Calculated properties

[DFT-HSE06] In2MgSiO6 [R-3] (remark: doubtful: it includes the strain energy of another functional's geometry): E_f = -2.13 eV atom⁻¹
[DD-r2SCANH+SOC] wurtzite-kesterite ZnAg2SiS4, +3% equibiaxial strain in (010), other strain components zero: computed band gap Eg = 3.19 eV [measured: unstrained ZnAg2SiS4 (Pc): optical gap 3.28 eV]
[DFT-PBEsol] AgMnO2 [C2/m] (remark: not the ground state): lowest zone-centre optic mode frequency (negative when imaginary) = 80.95 cm⁻¹
[r2SCAN+SOC] WTiSi4 [P4/nmm]: average volume per atom = 13.7 Å^3/atom